Simulation summary

| Crystal | Symmetry | System | Theory | Result |
|---|---|---|---|---|
| ZrPdAg | P4/nmm | - | GGA-PBEsol | computed Eg 0.00 eV |
| RhNiP | F-43m | - | PET-OMat-S (machine-learned potential) | GH 62.12 GPa; modulus of elasticity (Hill average) 169.4 GPa; C11 307.4 GPa; C12 157.2 GPa; C44 54.71 GPa; Poisson's ratio (Hill) 0.364 |
| CsRb2Ir3O6 | Cm | - | GGA-PBEsol | formation energy per atom -0.86 eV/atom |
| MnPtNi4 | Cmmm | -0.75% [100] uniaxial strain | HSE12s | computed Eg 0.00 eV |
| Sr4OSe3 | P4/mmm | - | evGW0@PBEsol | computed minimum direct band gap 3.371 eV |
| AgAuIn2S4 | I-4 | - | GAM | formation energy per atom -0.30 eV/atom |
| ZrWN | P31m | - | LDA | computed Eg 0.00 eV |
| Zr2N2Te | P63/mmc | at 15 gigapascals | HSE06 | DOS near EF (about ±0.2 eV) 0.035 states/eV per atom |